Calculated properties

Q: What does PBEsol give for Sc$_9$Al$_6$C$_2$N$_{13}$ (space group #8) (two solute atoms near each other)?
A: The computed gap between filled and empty levels is 0.084 eV.

Task: estimate the HSE06 result for a neutral arsenic vacancy defect in ordered Li$_3$Sb$_{0.5}$As$_{0.5}$ (space group #166) (cell size N$_{atoms}$ = 32).
Answer: computed gap between filled and empty levels 0.000 eV and largest spin moment on one atom 0.021 μB

Task: estimate the PBEsol result for neutral phosphorus on the indium site (site 5 of 5) in ordered InP$_{0.6}$Sb$_{0.4}$ (space group #8) (cell size N$_{atoms}$ = 30).
Answer: computed gap between filled and empty levels 0.000 eV

Q: What does HSE06 give for GaAlNP (space group #160)?
A: The computed gap between filled and empty levels is 0.000 eV.

Task: estimate the HSE06@PBE result for oxygen-site arsenic (next to 2 Si) in ordered Ge$_{0.25}$Si$_{0.75}$O$_2$ (space group #81) (substituted fraction x = 1/16).
Answer: computed gap between filled and empty levels 2.323 eV, net spin moment of the cell 1 μB and largest spin moment on one atom 0.322 μB

Q: What does optB88-vdW give for ScInYGaN$_4$ (space group #10)?
A: The computed gap between filled and empty levels is 0.199 eV.

Task: estimate the rev-vdW-DF2 result for a neutral tellurium vacancy defect (site 2 of 4) in hexagonal GeSb$_4$Te$_7$ (space group #164) (cell size N$_{atoms}$ = 36).
Answer: computed gap between filled and empty levels 0.141 eV

Task: estimate the HSE06 result for germanium-site boron (next to 6 Te) in SnGe$_2$SeTe$_2$ (space group #156) (doped with 12.5% boron).
Answer: computed gap between filled and empty levels 0.167 eV, net spin moment of the cell 1 μB and largest spin moment on one atom 0.227 μB

Q: What does LDA give for oxygen-site phosphorus (site 4 of 6) in CdZn$_5$O$_6$ (space group #156) (substituted fraction x = 1/18)?
A: The computed gap between filled and empty levels is 0.000 eV.

Q: What does r2SCAN give for neutral tellurium on the antimony site (site 1 of 4) in Sb$_2$SeTe$_2$ (space group #1) (cell size N$_{atoms}$ = 30)?
A: The computed gap between filled and empty levels is 0.000 eV.

Task: estimate the PBE+D3(BJ) result for neutral interstitial selenium in HfSnS$_3$Se (space group #156) (cell size N$_{atoms}$ = 24).
Answer: computed gap between filled and empty levels 0.000 eV

Q: What does PBEsol give for Sn5Ge2Si5 (space group Pmm2)?
A: The computed gap between filled and empty levels is 0.000 eV.

Task: estimate the PBEsol+D3(BJ) result for magnesium-site gallium in chalcopyrite MgSnAs$_2$ (substituted fraction x = 1/8).
Answer: computed gap between filled and empty levels 0.000 eV

Q: What does PBE+D3(BJ) give for copper-site lead in stannite Cu$_2$ZnGeSe$_4$ (substituted fraction x = 1/8)?
A: The computed gap between filled and empty levels is 0.000 eV.

Task: estimate the HSE03 result for a neutral tin vacancy defect (site 3 of 3) in ordered Sn$_{0.25}$Si$_{0.25}$Ge$_{0.5}$ (space group #156) (cell size N$_{atoms}$ = 36) (remark: doubtful: the moment doesn't fit the electron count, so bands are partly filled on this k-mesh).
Answer: computed gap between filled and empty levels 0.000 eV, net spin moment of the cell 1.394 μB and largest spin moment on one atom 0.186 μB

Task: estimate the HSE06 result for a neutral molybdenum vacancy defect (site 1 of 3) in WMo$_3$SeTe$_7$ (space group #156) (cell size N$_{atoms}$ = 36) (remark: doubtful: the moment doesn't fit the electron count, so bands are partly filled on this k-mesh).
Answer: computed gap between filled and empty levels 0.000 eV, net spin moment of the cell 2.5 μB and largest spin moment on one atom 0.370 μB

Q: What does LDA give for C substituting for N (next to 1 Al and 5 Ga) in Ga3AlN4 (space group Cmmm) (25% C)?
A: The computed gap between filled and empty levels is 0.000 eV.

Q: What does PBEsol give for a neutral palladium vacancy defect in Pd$_3$Pb$_2$S$_2$ (space group #166) (cell size N$_{atoms}$ = 28)?
A: The computed gap between filled and empty levels is 0.000 eV.

Q: What does PBEsol give for Ge substituting for In (site 1 of 4) in In4AlSb5 (space group Cm) (1 in 12)?
A: The computed gap between filled and empty levels is 0.000 eV.

Q: What does r²SCAN+rVV10 give for Sn3Ge4Si5 (space group P3m1)?
A: The computed gap between filled and empty levels is 0.000 eV.

Task: estimate the PBEsol+D3 result for gallium-site tin (site 1 of 4) in Ga$_4$TeSe$_2$S (space group #156) (doped with 25% tin).
Answer: computed gap between filled and empty levels 0.000 eV

Q: What does PBEsol give for In substituting for Sn in stannite Cu2CdSnSe4 (space group I-42m) (1 in 4)?
A: The computed gap between filled and empty levels is 0.000 eV and the computed widest gap near the Fermi level is 0.262 eV.
When undoped Cu2CdSnSe4 (tetragonal, I-42m) is measured, the band gap is 0.96 eV.

Q: What does LDA give for neutral aluminum on the boron site (site 3 of 4) in B$_4$AlNSb$_4$ (space group #8) (cell size N$_{atoms}$ = 30)?
A: The computed gap between filled and empty levels is 0.000 eV.

Task: estimate the LDA result for Co substituting for Fe in ε-FeSi (space group P213) (25% Co) (remark: doubtful: the moment doesn't fit the electron count, so bands are partly filled on this k-mesh).
Answer: computed gap between filled and empty levels 0.000 eV

Q: What does PBE+D4 give for C substituting for N in wurtzite InN (space group P63mc) (1 in 18)?
A: The computed gap between filled and empty levels is 0.000 eV.

Task: estimate the PBEsol result for platinum-site zinc in YPtBi (space group #160) (25% Zn doping, -1.5% biaxial strain in the (111) plane).
Answer: computed gap between filled and empty levels 0.000 eV

Task: estimate the PBEsol result for nitrogen-site carbon (site 2 of 2) in beta-Sn$_3$N$_4$ (substituted fraction x = 1/16).
Answer: computed gap between filled and empty levels 0.154 eV

Q: What does PBE+D3(BJ) give for selenium-site bismuth in Cd$_3$S$_2$Se (space group #5) (substituted fraction x = 1/4)?
A: The computed gap between filled and empty levels is 0.000 eV.

Task: estimate the HSEsol result for Ge substituting for Sb in In2AlAs2Sb (space group P3m1) (1 in 4).
Answer: computed gap between filled and empty levels 0.000 eV

Task: estimate the PBEsol result for indium-site manganese in InAs (space group #156) (substituted fraction x = 1/18) (remark: doubtful: the moment doesn't fit the electron count, so bands are partly filled on this k-mesh).
Answer: computed gap between filled and empty levels 0.000 eV

Q: What does LDA give for CuAgIn2S4 (space group P-4m2)?
A: The computed gap between filled and empty levels is 0.000 eV.

Task: estimate the PBEsol result for lead-site antimony (site 1 of 3) in Pb$_3$Sn$_2$S$_2$Se$_3$ (space group #8) (substituted fraction x = 1/9).
Answer: computed gap between filled and empty levels 0.000 eV